Within PET-OMAD-S (machine-learned potential), ScPd2In2 (space group P-3m1) (remark: without LO-TO splitting) is found to have a highest Γ-point phonon frequency of 223 cm^-1. Within PET-OMat-S (machine-learned potential), SrRu2GeAs (space group I4mm) (remark: without LO-TO splitting) is found to have a highest Γ-point phonon frequency of 269 cm^-1. Gd2MnFe2 (space group Immm) (at 5 gigapascals) was studied in PET-OMat-S (machine-learned potential) (remark: without LO-TO splitting), where its highest Γ-point phonon frequency equals 226 cm^-1. Within HSE03, Y2AgGa (space group Amm2) (remark: without LO-TO splitting) is found to have a highest Γ-point phonon frequency of 180 cm^-1. Within PET-MAD-S 1.6 (machine-learned potential), Zn2HgSe2Te (space group Cm) (remark: without LO-TO splitting) is found to have a highest Γ-point phonon frequency of 211 cm^-1. Pb2Zn2S3Te (space group P3m1) was studied in WC (remark: without LO-TO splitting), where its highest Γ-point phonon frequency equals 304 cm^-1. When GaSe (ε, P-6m2) is measured, the highest zone-centre phonon is 308 cm⁻¹ (298 K, A1' mode, Raman). 4H-gallium monoselenide was studied in CHGNet 0.3.0+D3(BJ) (machine-learned potential) (remark: without LO-TO splitting), where its highest Γ-point phonon frequency equals 209 cm^-1. Within rVV10, Hf2SSe2Te (space group P3m1) (uniaxially strained by -0.75% along [11-20]) (remark: without LO-TO splitting) is found to have a highest Γ-point phonon frequency of 283 cm^-1.